{"formula": "Si: the Si(001) surface with 1 B and 4 Cl added, structure fd2f1b", "xc": "PBEsol", "ΔE vs. initial structure [eV]": 0.18}
{"formula": "HfO2: the (−111) surface of monoclinic HfO2 with 1 N, 1 O and 2 H added, structure 99029e", "xc": "PBEsol", "ΔE vs. initial structure [eV]": -4.56}